Fe3O4 (Fd-3m) was studied in DFT-PBEsol (remark: not the ground state), where its lattice constant a equals 8.048 Å, its density equals 5.899 g/cm³ and its mean distance to the nearest neighbour equals 1.909 Å. Measurements on it find a = 8.394 Å (magnetite, inverse spinel, Fe:O ratio 0.750) and a density of 5.17 g/cm³ (magnetite).